| crystal | symmetry | system | functional | remark | result |
|---|---|---|---|---|---|
| (1 1 0)-oriented WCrB2 surface | No. 109 | 5.3 Å thin film | DFT-HSE06 | - | density of states within about 0.4 eV of the Fermi energy 0.356 states/eV per atom |
| Ir3CoCu2Al6 | Pmm2 | Au substituting for Cu (14-fold site), 1 in 8 | DFT-PBEsol | - | density of states within about 0.4 eV of the Fermi energy 0.380 states/eV per atom; degree of spin polarisation around EF -3.62 %; net spin magnetic moment per cell 1.507 μ_B; maximum local spin moment 0.400 μ_B |
| Ta5NbW6 | Immm | (001) surface, 20.4 Å film | DFT-PBEsol | - | density of states within about 0.2 eV of the Fermi energy 0.763 states/eV per atom |
| PdSn5 | No. 69 | gold dopant on a palladium site, on 1 of 4 sublattice sites | HSEsol | - | density of states within about 0.4 eV of the Fermi energy 0.394 states/eV per atom |
| Ba3ZrTa2O9 | No. 123 | - | DFT-PBEsol | - | density of states within about 0.4 eV of the Fermi energy 0.188 states/eV per atom |
| (0 0 1)-oriented Ca2SiO4 surface | No. 15 | 11.9 Å thin film | r2SCAN+rVV10 | doubtful: it includes the strain energy of another functional's geometry | surface formation energy 0.9 J/m^2 |
| ZrTi3Nb3 | - | (001) film, about 15 Å thick (on the ordered crystal's own axes) | HSE12s | - | density of states within about 0.2 eV of the Fermi energy 1.109 states/eV per atom |
| Re2SSe2Te | P-1 | sheet, 2 layers | GW (G₀W₀@r2SCAN) | - | computed E_gap 1.8 eV |
| (1 0 0)-oriented LuCo2Ge2 surface | No. 139 | 7.7 Å thin film | DFT (LDA) | - | computed E_gap 0.0 eV |
| LaCo2Zn5 | No. 71 | - | DFT-PBEsol | - | density of states within about 0.4 eV of the Fermi energy 0.632 states/eV per atom |
| Cr4SnSe8 | No. 166 | neutral vacancy on the selenium sublattice (site 2 of 2), 26-atom simulation cell, with respect to the elemental phases | AM05 | doubtful: it includes the strain energy of another functional's geometry | ΔEf 1.6 eV |
| (1 1 0)-oriented Pt3Ni2Au surface | No. 123 | 3.9 Å thin film | DFT-r2SCAN | - | density of states within about 0.2 eV of the Fermi energy 0.874 states/eV per atom; degree of spin polarisation around EF -55.23 %; maximum local spin moment 1.076 μ_B |
| ordered Cd0.8Zn0.2Se0.2Te0.8 | No. 160 | - | Stillinger-Weber (force field) | - | B0 47 GPa |
| Pt5Zn4Ga | No. 123 | - | MGGAC | - | density of states within about 0.2 eV of the Fermi energy 0.223 states/eV per atom |
| ordered W0.5Mo0.5O2 | No. 12 | antimony dopant on a molybdenum site, on 1 of 6 sublattice sites | HSE12s | - | density of states within about 0.4 eV of the Fermi energy 0.137 states/eV per atom |
| Zr2RhAu6 | No. 12 | - | DFT-PBEsol | without LO-TO splitting | highest-frequency Γ mode without LO–TO splitting 205 1/cm |
| Hf8Co4SnSb3 | No. 8 | - | PET-OMat-S (machine-learned potential) | - | arithmetic mean of the Voigt and Reuss shear moduli 52.14 GPa; E_Hill 136.1 GPa; highest zone-center phonon frequency of the computed cell 241.8 1/cm; energy relative to the composition-weighted average of Hf2CoSn and Hf2CoSb in their P21/m forms 0.829 meV atom⁻¹; ν_VRH 0.305; longitudinal sound speed in the polycrystalline material 4.033 km/s |
| (0 0 1)-oriented TaPd2 surface | No. 139 | 8.4 Å thin film | PET-MAD-S 1.6 (machine-learned potential) | - | surface formation energy 2.0 J/m^2 |
| (11-20)-oriented CrWCN surface | No. 156 | 7.0 Å thin film | optB86b-vdW | - | density of states within about 0.2 eV of the Fermi energy 0.477 states/eV per atom |
| TiPtS4 | No. 164 | iron dopant on a titanium site, on 1 of 4 sublattice sites | SCAN | - | density of states within about 0.4 eV of the Fermi energy 0.262 states/eV per atom; degree of spin polarisation around EF -54.64 %; net spin magnetic moment per cell 1.742 μ_B; maximum local spin moment 1.624 μ_B |
| ScTiSi | P4/nmm | Ta substituting for Ti, 1 in 8 | DFT-PBEsol | - | density of states within about 0.4 eV of the Fermi energy 0.882 states/eV per atom |
| InGa3Al2N6 | No. 157 | oxygen dopant on a nitrogen site (next to 1 Al and 3 Ga), on 1 of 18 sublattice sites | MACE-MPA-0 (machine-learned potential) | - | ΔE_sub -2.0 eV |
| GaAl7P4As4 | Cm | Pb substituting for Al (site 3 of 7), 14.3% Pb | DFT-r2SCAN | - | computed maximum gap around the Fermi energy 0.892 eV; computed HOMO-LUMO gap 0.000 eV |
| SnHgSe2 | No. 160 | - | HSE06+D3(BJ) | - | computed E_gap 0.8 eV |